Benchmark for K2MnF6 (P-3m1)

Density. Calculations give 3.28 g/cm³ with r2SCAN+U and 3.29 g/cm³ with r2SCAN. In the lab it is 3.125 g/cm³ (trigonal, K2GeF6 type, X-ray diffraction).